First-principles data

compound, symmetry, case, theory, remark, result
Be/Hf co-doped rocksalt AlN with 16.7% Be and 16.7% Hf on the cation sites, -, "stress-free, one quasi-random Al32Be8Hf8N48 cell", HSE06 on r²SCAN+rVV10 geometries, this method missed its lab check, calculated band gap (counting any defect levels) 3.17 eV
PH3 adsorbed on amorphous SiO2 with 2.1 OSiMe3 and 2.1 OH per nm², -, "coverage 0.69 per nm², intact", rev-vdW-DF2//r²SCAN+rVV10, "not checked against measurements; one small patch, and a learned potential made the glass; the surface is metastable, as it has a lower form", adsorption energy (negative if bound) -0.25 eV
"substrate-free HfO2 film 8 cation layers thick, cut parallel to the (-101) plane of the monoclinic P21/c crystal", -, with 4 H2O taken up on each face per 35 Å² cell, LDA on r²SCAN+rVV10 geometries, not checked against measurements, energy relative to the bulk monoclinic (P21/c) phase and free H2O at 0 K -306.1 meV per cation
hydrogen-passivated silicon (001) surface with 2×1 periodicity, -, "reaction SnCl4(g) + H* → SnCl3* + HCl(g) (exchange with a surface group; the two bonds swap partners) at a surface Si atom, 2.36 nm² cell", rev-vdW-DF2//r²SCAN+rVV10, not checked against measurements, adsorption energy before reaction (negative if bound) -0.36 eV
alpha-AlF3, R-3c, Al-site Y, HSE06, -, zero phonon line (electron capture at charge +1) 10.36 eV; relaxation energy (electron capture at charge +1) 2.63 eV; mean phonon energy (electron capture at charge +1) 66 meV; lower bound on the Huang Rhys factor (electron capture at charge +1) 40.1; classical barrier to nonradiative capture (electron capture at charge +1) 5.69 eV; emission peak if radiative (electron capture at charge +1) 7.73 eV
"V–Pt pair (neutral atoms, isolated)", -, lowest electronic state found, scalar-relativistic r²SCAN, -, energy of the next electron configuration found above the lowest (2 Å apart) 0.24 eV
polar orthorhombic (Pca21) Hf0.5Zr0.5O2 with Ce on 6.25% of the cation sites, -, "stress-free, one quasi-random Hf15Zr15Ce2O64 cell", r²SCAN+rVV10, -, effective coordination number of Ce 6.7; mean bond length of Ce 2.263 Å; effective coordination number of Hf 6.8; mean bond length of Hf 2.136 Å; effective coordination number of Zr 6.7; mean bond length of Zr 2.147 Å
amorphous phase of In-Ga-Zn-O with 2:1:1 cation stoichiometry, -, "O atom (bonded to 1 In and 2 Ga at 1.81 to 2.16 Å), defect-free, quenched sample 2", LAK on r²SCAN geometries, such values missed their lab check; a learned potential made the glass, quadrupole coupling C_Q of ¹⁷O -4.72 MHz
"the transition state in the aqueous cleavage of the Zn-O bond of Zn(OH)(H2O)2-OZn(OH)(H2O)2 (a cluster model of an oxide of In, Ga, Zn or Sn, such as IGZO or ITO) by water", -, "3 further explicit waters, in pure water, hydrolysis; at this point: Zn-O breaks", ωB97M-V/SMD//B3LYP-D4, -, Zn-O Wiberg bond order (bond to the leaving group) 0.04; intrinsic atomic orbital charge on the central Zn 1.54 e; intrinsic atomic orbital charge on the leaving O -1.07 e
gas-phase reaction CoCp(CO)2 + NH3 → Co(NH2)(CO)2 + CpH, -, -, transition-state theory on CCSD(T)//ωB97M-V, not checked against measurements; the saddle lies below the separated products; a ground state's spin is unsure; a large T1 diagnostic; the products need a change of spin; the barrier from the reactants' complex may be much higher, log10 of the rate per molecule in s⁻¹ under 100 Pa of the co-reactant (200 °C) -19.5; log10 of the rate per molecule in s⁻¹ under 100 Pa of the co-reactant (300 °C) -15.7; log10 of the rate per molecule in s⁻¹ under 100 Pa of the co-reactant (400 °C) -13.0
a Si vacancy near the interface of Si4O5N2 on Si(001), -, "1.8 Å into the Si from interface 2, at a site bonded to 4 Si", HISS, one site in one model; includes a wider rearrangement of the stack; the same calculation in HSE06 missed its lab check, transition level above valence band of Si (+2/0) 0.06 eV
amorphous phase of In-Ga-Zn-O with 2:1:2 cation stoichiometry, -, "O atom (bonded to 3 In at 2.02 to 2.18 Å), defect-free, quenched sample 3", HSE06 on r²SCAN geometries, such values missed their lab check; a learned potential made the glass, quadrupole coupling C_Q of ¹⁷O 5.82 MHz